Computed values

bare (100) face of TiN, reaction [C4H7O2]* + Ru(tmm)(CO)3 → [C4H7O2]Ru(tmm)(CO)2* + CO (Ru(tmm)(CO)3 = tricarbonyl(trimethylenemethane)ruthenium) at a full inhibitor layer of butanoic acid (bound by nPrCOOH → C4H7O2* + ½ H2; 5.6 per nm²), less one molecule per cell,, 1.78 nm² periodic slab model; optB88-vdW//r2SCAN+rVV10 (remark: not checked against measurements; from a constrained structure, not a true saddle; its electronic state is in doubt); activation barrier (from the adsorbed state) 4.60 eV